First-principles data

We ran MACE-MPA-0 (machine-learned potential) on VNi2Ga in P4/mmm and found that its frequency of the lowest Γ-point optical mode (negative values denote imaginary frequencies) is 113.5 cm⁻¹.